{"compound": "CdZnSeTe", "space_group": "R3m", "method": "revPBE", "cell volume per atom [Å3/atom]": 31.1}
{"compound": "MoWMn₂Co₄P₄", "space_group": "Pm", "method": "PBEsol", "mean density of states in a window of roughly ±0.4 eV centred on EF [states/eV per atom]": 0.768, "degree of spin polarisation around EF [%]": 3.22, "largest single-site spin moment (m_max) [Bohr magnetons]": 2.583, "mixing energy relative to WMnCo₂P₂ and MoMnCo₂P₂ in the Pmn21 structure [meV/atom]": -0.521}
{"compound": "ordered Si₀.₅Ge₀.₂₅Sn₀.₂₅", "space_group": "R3m", "system": "(11-20) facet, 8.2 Å thick hydrogen-passivated film", "method": "LDA", "ionisation energy [eV]": 4.65}
{"compound": "SnS₂", "space_group": "I-42d", "system": "(110) facet, film thickness 10.2 Å", "measured": "SnS2 (P-3m1): electron affinity 4.2 eV", "method": "HSE06@PBE", "CBM depth below vacuum [eV]": 4.65}
{"compound": "HfTiO4", "space_group": "Pmn21", "system": "Sc substituting for Ti, 1 in 4", "method": "PBEsol", "substitution energy E_sub [eV]": 2.08}
{"compound": "TiPtSe4", "space_group": "P-3m1", "system": "As substituting for Se (next to 3 Ti), 1 in 16", "method": "PBE+D3(BJ)", "mean density of states in a window of roughly ±0.4 eV centred on EF [states/eV per atom]": 0.271}
{"compound": "Sc₅InN₆", "space_group": "C2/m", "method": "PBE", "average bond length from Sc to its 6 closest atoms [angstrom]": 2.261}
{"compound": "MoN", "space_group": "P6₃/mmc", "system": "(11-20) facet, film thickness 5.7 Å", "method": "PBE", "nearest-neighbor distance averaged over all atoms [angstrom]": 2.081, "distance between the top and bottom atomic planes of the slab [angstrom]": 4.119, "shortest nearest-neighbor distance [angstrom]": 2.069}
{"compound": "Rb₂Al₂As₂O₇", "space_group": "Imm2", "method": "r2SCAN", "mass density [g/cm^3]": 3.468, "nearest-neighbor distance averaged over all atoms [angstrom]": 1.948, "unit-cell parameter a [angstrom]": 5.448, "lattice parameter b [angstrom]": 9.603, "length of lattice vector c [angstrom]": 8.910, "average bond length from Rb to its 5 closest atoms [angstrom]": 3.033}
{"compound": "hcp Ti", "system": "(11-20) facet, film thickness 5.8 Å", "measured": "Ti (P63/mmc): work function 4.16 eV (thermionic)", "method": "PBE", "electron work function [eV]": 3.19}
{"compound": "BaMg₁₄Ga", "space_group": "Amm2", "system": "Li substituting for Mg (site 1 of 7), 1 out of 28", "method": "PBEsol", "remark": "doubtful: it includes the strain energy of another functional's geometry", "substitution energy E_sub [eV]": -0.13}
{"compound": "Ti₆CN₅", "space_group": "P-1", "system": "neutral vacancy on the Ti sublattice (next to 2 C and 4 N), 24-atom supercell", "method": "r2SCAN", "mean density of states in a window of roughly ±0.4 eV centred on EF [states/eV per atom]": 0.315}